Simulation summary

adsorbed layer of C atoms on Si-terminated Mo₃Si(110) (slab cell with a surface area of 1.35 nm²) was studied in RPBE//rev-vdW-DF2 (remark: not checked against measurements; lies above a mixture of thinner and denser layers in rev-vdW-DF2), where its mean energy of formation per adsorbate from CH₄(g) and H₂(g) at 3.0 per nm² equals 2.73 eV.
an adlayer of Cp on N-terminated ε-TaN(10-11) (slab cell with a surface area of 1.96 nm²) was studied in r²SCAN+rVV10//rev-vdW-DF2 (remark: not checked against measurements), where its mean energy of formation per adsorbate from CH₄(g) and H₂(g) at 0.5 per nm² equals 4.11 eV, its mean energy of formation per adsorbate from CH₄(g) and H₂(g) at 1.0 per nm² equals 4.17 eV, its mean energy of formation per adsorbate from CH₄(g) and H₂(g) at 1.5 per nm² equals 4.19 eV, its mean energy of formation per adsorbate from CH₄(g) and H₂(g) at 2.0 per nm² equals 4.27 eV, its mean energy of formation per adsorbate from CH₄(g) and H₂(g) at 2.6 per nm² equals 4.42 eV and its mean energy of formation per adsorbate from CH₄(g) and H₂(g) at 3.1 per nm² equals 4.49 eV.
an adlayer of iPr-amd on Ni/Si-terminated NiSi(010) (axes b < a < c) (1.73 nm² cell, iPr-amd: N,N'-diisopropylacetamidinate) was studied in RPBE//rev-vdW-DF2 (remark: not checked against measurements), where its ΔEf per adsorbate at θ = 0.6 nm⁻² (ref. CH₄(g), NH₃(g), H₂(g)) equals 7.78 eV, its ΔEf per adsorbate at θ = 1.2 nm⁻² (ref. CH₄(g), NH₃(g), H₂(g)) equals 8.15 eV and its ΔEf per adsorbate at θ = 1.7 nm⁻² (ref. CH₄(g), NH₃(g), H₂(g)) equals 8.61 eV.
an adlayer of NiCp on Ni-terminated δ-Ni2Si(100) (axes b < a < c) (slab cell with a surface area of 1.57 nm²) was studied in r²SCAN+rVV10//rev-vdW-DF2 (remark: not checked against measurements), where its average formation energy per adsorbate with respect to solid Ni, CH₄ gas and H₂ gas, 0.6 adsorbates/nm² equals 4.81 eV, its average formation energy per adsorbate with respect to solid Ni, CH₄ gas and H₂ gas, 1.3 adsorbates/nm² equals 4.80 eV, its average formation energy per adsorbate with respect to solid Ni, CH₄ gas and H₂ gas, 2.5 adsorbates/nm² equals 5.15 eV, its average formation energy per adsorbate with respect to solid Ni, CH₄ gas and H₂ gas, 3.2 adsorbates/nm² equals 5.27 eV, its average formation energy per adsorbate with respect to solid Ni, CH₄ gas and H₂ gas, 3.8 adsorbates/nm² equals 5.68 eV and its average formation energy per adsorbate with respect to solid Ni, CH₄ gas and H₂ gas, 4.5 adsorbates/nm² equals 5.95 eV.
Within r²SCAN+rVV10//rev-vdW-DF2, an atomic chlorine overlayer on ZrSi₂(021) (Si termination, c < a < b) (slab cell with a surface area of 0.92 nm²) (remark: not checked against measurements) is found to have an adsorbate formation energy averaged over the layer, 1.1 nm⁻², with the chemical potential set by Cl₂(g) of -2.73 eV, an adsorbate formation energy averaged over the layer, 3.3 nm⁻², with the chemical potential set by Cl₂(g) of -2.69 eV, an adsorbate formation energy averaged over the layer, 4.4 nm⁻², with the chemical potential set by Cl₂(g) of -2.52 eV, an adsorbate formation energy averaged over the layer, 5.5 nm⁻², with the chemical potential set by Cl₂(g) of -2.40 eV and an adsorbate formation energy averaged over the layer, 6.6 nm⁻², with the chemical potential set by Cl₂(g) of -2.33 eV.
an adlayer of CuCp on Cu(111) (0.9 nm² cell) was studied in rev-vdW-DF2 (remark: not checked against measurements; lies above a mixture of thinner and denser layers in rev-vdW-DF2), where its average formation energy per adsorbate with respect to solid Cu, CH₄ gas and H₂ gas, 2.2 adsorbates/nm² equals 5.78 eV.
Within r²SCAN+rVV10//rev-vdW-DF2, B-covered Ni(111) surface (atomic B adlayer) (slab cell with a surface area of 0.85 nm²) (remark: not checked against measurements; the surface itself rearranges; at best metastable in rev-vdW-DF2; may be far too high, as forms that rebuild the surface were set aside; the thin slab's top layer has slid) is found to have a mean energy of formation per adsorbate from BH₃(g) and H₂(g) at 11.8 per nm² of -1.23 eV and a mean energy of formation per adsorbate from BH₃(g) and H₂(g) at 14.2 per nm² of -1.18 eV.
an adlayer of dmap on Al-terminated θ-CuAl2(001) (1.83 nm² cell, dmap: 1-dimethylamino-2-propoxide) was studied in optB88-vdW//rev-vdW-DF2 (remark: not checked against measurements; lies above a mixture of thinner and denser layers in rev-vdW-DF2), where its ΔEf per adsorbate at θ = 3.3 nm⁻² (ref. CH₄(g), H₂O(g), NH₃(g), H₂(g)) equals 2.60 eV.
NH/Al₃Ti(110) adlayer system with Al termination (slab cell with a surface area of 1.4 nm²) was studied in RPBE//rev-vdW-DF2 (remark: not checked against measurements; the surface itself rearranges; at best metastable in rev-vdW-DF2; may be far too high, as forms that rebuild the surface were set aside), where its mean energy of formation per adsorbate from NH₃(g) and H₂(g) at 15.0 per nm² equals -0.18 eV.
CHC adsorbed on N/Ti-terminated TiN(100) (slab cell with a surface area of 1.07 nm²) was studied in r²SCAN+rVV10//rev-vdW-DF2 (remark: not checked against measurements; at best metastable in rev-vdW-DF2; a forced packing, past saturation), where its mean energy of formation per adsorbate from CH₄(g) and H₂(g) at 11.2 per nm² equals 5.22 eV.
an adlayer of atomic Br on Mo(111) (1.2 nm² cell) was studied in optB88-vdW//rev-vdW-DF2 (remark: lies above a mixture of thinner and denser layers in rev-vdW-DF2), where its adsorbate formation energy averaged over the layer, 2.5 nm⁻², with the chemical potential set by Br₂(g) equals -2.91 eV.
an adlayer of CH2CHCH2 on Al/Co-terminated CoAl(110) (0.91 nm² cell) was studied in r²SCAN+rVV10//rev-vdW-DF2 (remark: not checked against measurements; the energy of spin polarization is rev-vdW-DF2's; the slab's lower magnetic state isn't used), where its mean energy of formation per adsorbate from CH₄(g) and H₂(g) at 4.4 per nm² equals 2.21 eV.